At the DFT (PBEsol) level, Au substituting for Mg in geikielite (MgTiO3) (space group R-3) (1 in 8) (remark: doubtful: the cell isn't fully relaxed) shows a substitutional energy of 7.52 eV.
At the HSEsol level, a (101) film of Hf3Zn2In (about 12 Å thick ({301} on the underlying tetragonal axes), with Cu for the outermost Zn) shows a density of states N(E) averaged over approximately EF ± 0.2 eV of 0.740 states/eV per atom.